Calculated properties

wurtzite Al0.83Sc0.17N with Ga on 33.3% of the cation sites, stress-free, one quasi-random Al24Ga16Sc8N48 cell; DFT-HSE06 (remark: this method missed its lab check); calculated Eg (counting any defect levels) 4.53 eV
monoclinic (P21/c) Hf0.5Zr0.5O2 with Sc on 12.5% of the cation sites and Ta on 12.5% of the cation sites, stress-free, one quasi-random Hf12Zr12Sc4Ta4O64 cell; DFT-HSE06 (remark: not checked against measurements); calculated Eg (counting any defect levels) 5.02 eV
rock salt AlN with Er on 4.17% of the cation sites, stress-free, one quasi-random Al46Er2N48 cell; HSE06 on r2SCAN+rVV10 geometries (remark: this method missed its lab check; 4f levels left out); calculated Eg (counting any defect levels) 5.28 eV
Pca2₁ ZrO₂ with 3.12% Ba on cation sites, compensated by vacancies on 1.56% of O sites, (111) film, εxx = εyy = -3%, single SQS cell (Zr₃₁BaO₆₃); DFT-r2SCAN (remark: not checked against measurements); calculated Eg (counting any defect levels) 4.19 eV
rutile-type TiO₂ with 2 substitutional Al on the Ti sublattice and 1 vacancy on the O sublattice per 16-formula-unit cell, lowest-energy arrangement considered, +2% biaxial epitaxial strain, (001) film, space group Cm, No. 8; DFT-PBEsol (remark: not checked against measurements; the rutile cell can't hold a distortion that may lower it); calculated Eg 2.10 eV
bilayer SnS₂ stacked AbC AcB with one layer rotated in plane by 180°, anion positions in capital letters, lowest atomic plane first; optB86b-vdW (remark: not checked against measurements); calculated Eg 1.37 eV
tetragonal (P42/nmc) phase of HfO₂ doped with Sc on 6.25% of cation sites, with 1.56% of the O sites vacant for charge compensation, film constrained in plane to the (111) net of the polar phase, biaxially strained by +1%, own lowest-energy orientation, alloy modeled by one Hf₃₀Sc₂O₆₃ SQS; DFT-PBEsol (remark: not checked against measurements; the tetragonal cell is distorted, and is tetragonal only on average); calculated Eg (counting any defect levels) 4.36 eV
Pca2₁ ZrO₂ with 3.12% Be on cation sites, compensated by vacancies on 1.56% of O sites, (001) film, εxx = εyy = 0%, single SQS cell (Zr₃₁BeO₆₃); HSE06 on r2SCAN+rVV10 geometries (remark: not checked against measurements); calculated Eg (counting any defect levels) 5.18 eV
HfO₂ (Pca2₁), relaxed lattice, no epitaxial constraint; HSE06 on r2SCAN+rVV10 geometries; calculated Eg 6.14 eV
polar o-ZrO₂ co-doped on the cation sublattice with In (6.25%) and Ta (6.25%), no applied stress, one quasirandom Zr₂₈In₂Ta₂O₆₄ supercell, single-domain homogeneous reversal by way of the T phase (P4_2/nmc); HSE06 on r2SCAN+rVV10 geometries; calculated Eg (at the transition state) 5.46 eV
α-In₂Se₃ monolayer, biaxial strain ε = -2%, relaxation started from a polar configuration, tetrahedrally coordinated metal below and octahedrally coordinated metal above; r2SCAN+rVV10 (remark: not checked against measurements; another form is lower than the polar one); calculated Eg 1.24 eV
nonpolar orthorhombic Pbcn polymorph of Hf₀.₅Zr₀.₅O₂ at an Ti cation fraction of 12.5%, zero pressure, one Hf₁₄Zr₁₄Ti₄O₆₄ SQS; DFT-r2SCAN (remark: not checked against measurements); calculated Eg (counting any defect levels) 3.77 eV
B-doped wurtzite Al₀.₆₇Sc₀.₃₃N with B on 8.33% of cation sites, (0001) film, εxx = εyy = 0%, single SQS cell (Al₂₈Sc₁₆B₄N₄₈); HSE06 on r2SCAN+rVV10 geometries (remark: this method missed its lab check); calculated Eg (counting any defect levels) 3.64 eV
Pca2_1 ZrO₂:(Gd,Sc) with 3.12% Gd and 3.12% Sc on the cation sublattice and 1.56% charge-compensating V_O on the O sublattice, fully relaxed at zero stress, one Zr₃₀GdScO₆₃ special quasirandom structure, uniform switching path that exchanges the polar and spacer layers; HSE06 on r2SCAN+rVV10 geometries (remark: 4f levels left out); calculated Eg (at the transition state) 5.21 eV
AlN (wurtzite), Ga content 4.17% and Lu content 4.17% of cation sites, zero pressure, one Al₄₄Ga₂Lu₂N₄₈ SQS; DFT-HSE06 (remark: this method missed its lab check); calculated Eg (counting any defect levels) 5.30 eV
AbA-BcB-AbA-BcB-AbA-stacked 5-layer MoS₂, anion positions in capital letters, lowest atomic plane first; HSE06 on r2SCAN+rVV10 geometries (remark: not checked against measurements); calculated Eg 1.51 eV